First-principles data

formula & system & method & d(Mo–N) at the TS (bond formed) [Å] & TS bond length of the Mo–C bond that is cleaved [Å] & lower bound on the magnitude of the imaginary frequency at the transition state [cm^-1] \\
\hline
β-Si$_3$N$_4$(0001) surface with 6.0 NH$_2$/nm² and 6.0 NH/nm² & reaction Mo(CO)6 → Mo(CO)5* + CO (neutral ligand's displacement), 1.50 nm² surface cell & r2SCAN+rVV10 & 3.19 & 2.92 & 107 \\